Calculated properties

r2SCAN gives Fe3Co6Ni4Pd2 [Cm, no. 8] a density of states within about 0.4 eV of the Fermi energy of 0.958 states/eV per atom, a spin polarisation of the electronic states near the Fermi level of -73.18 % and a max. atomic spin moment m_s of 2.898 Bohr magnetons.
optB88-vdW gives the neutral yttrium vacancy (V_Y) (next to 5 As and 1 Sb) in Y4As3Sb [Cmmm, no. 65] (supercell size: 32 atoms) a density of states within about 0.4 eV of the Fermi energy of 0.316 states/eV per atom.
HSE06 predicts that Ti6RuSi11 [P1, no. 1] (middle impurity pair) has a density of states within about 0.4 eV of the Fermi energy of 0.352 states/eV per atom.
LDA predicts that Ag substituting for Mg in Mg2ScPd2 [P-3m1] (1 in 12) has a density of states within about 0.4 eV of the Fermi energy of 0.530 states/eV per atom.
r2SCAN predicts that a neutral In-on-Sc antisite (12-fold site) in Sc3InO2 [Pmmn] (24-atom cell) has a density of states within about 0.4 eV of the Fermi energy of 0.290 states/eV per atom.
HISS predicts that MgY2Sc [P4mm] has a density of states within about 0.4 eV of the Fermi energy of 0.978 states/eV per atom.
r2SCAN predicts that the neutral bismuth vacancy (V_Bi) in InSnBi [P3m1, no. 156] (supercell size: 27 atoms) has a density of states within about 0.4 eV of the Fermi energy of 0.496 states/eV per atom.
r2SCAN gives La2YSb2 [P4/mbm] a density of states within about 0.4 eV of the Fermi energy of 0.821 states/eV per atom.